Computed values

With LDA, we obtain for perovskite BaZrO3 with 1 Na for Ba and 1 F for O in 8 formula units (lowest arrangement found, stress-free, space group Amm2, pseudocubic axes a ≤ b ≤ c, single domain at 0 K and fixed strain) (remark: not checked against measurements; its symmetry isn't settled) a differential permittivity along b averaged over fields from −1 to +1 MV/cm of 73.7, a P_ind along b (E = 1 MV/cm, stiffer sense) of 4.94 μC cm⁻², a stored energy density U under an electric field of 1 MV/cm in the less polarizable sense along b of 1.78 J/cm³, a P(1 MV/cm) − P(0) along the softer sense of b of 7.93 μC cm⁻² and a stored energy density ∫E dP from 0 to 1 MV/cm along b, on the softer side of the P–E curve of 1.92 J/cm³.
With PBEsol, we obtain for anatase TiO2 with 1 Be for Ti and 2 Sb for Ti in 16 formula units (lowest arrangement found, stress-free, space group P1, the ideal anatase cell's axes a ≤ b, single domain at 0 K and fixed strain) (remark: the same calculation in r2SCAN+rVV10 missed its lab check; the cell is polar, so this may be a frozen ferroelectric's response) a ΔD/(ε_0 ΔE) along a between E = ±1 MV/cm of 55.0, a change in a-axis polarization from 0 to 1 MV/cm for the field polarity with the smaller response of 4.68 μC cm⁻², an energy storage density at 1 MV/cm along the a axis, in the stiffer sense of 2.26 J/cm³, an a-axis polarisation induced by a field of 1 MV/cm in the more polarisable sense of 4.88 μC cm⁻² and an energy-storage density W at E = 1 MV/cm (E ∥ a, softer sense) of 2.36 J/cm³.
With r2SCAN+rVV10 with PBEsol's Born charges and ε∞, we obtain for Bi/Ta co-substituted anatase TiO2 with 1 Bi and 1 Ta on the Ti sublattice per 16 f.u. (lowest in energy of the arrangements tried, relaxed to σ_ij = 0, P1 space group, ideal anatase frame with a ≤ b, one domain, fixed-strain response at 0 K) (remark: this method missed its lab check; seems to include a switch that may be irreversible; the cell is polar, so this may be a frozen ferroelectric's response) a differential permittivity along b averaged over fields from −1 to +1 MV/cm of 82.1, a P_ind along b (E = 1 MV/cm, stiffer sense) of 4.85 μC cm⁻², a stored energy density U under an electric field of 1 MV/cm in the less polarizable sense along b of 2.40 J/cm³, a P(1 MV/cm) − P(0) along the softer sense of b of 9.51 μC cm⁻² and a stored energy density ∫E dP from 0 to 1 MV/cm along b, on the softer side of the P–E curve of 3.04 J/cm³.
With PBEsol, we obtain for NaCl-type MgO with 4 Be substituted for Mg per 16 formula units (one quasi-random cell, (001) film clamped to the lattice of NbN, space group P1, pseudocubic axes a ≤ b, single domain at 0 K and fixed strain) (remark: not checked against measurements; the rock-salt cell is far from its ideal form; the film keeps a shear from its dopants' order; r2SCAN+rVV10 misses the rise in permittivity seen in real (Be,Mg)O films) an out-of-plane ε_r between E = −1 and +1 MV/cm of 8.41, a P_ind normal to the film (E = 1 MV/cm, stiffer sense) of 0.65 μC cm⁻² and a volumetric energy storage density (ESD) at 1 MV/cm across the film thickness in the stiffer bias polarity of 0.33 J/cm³.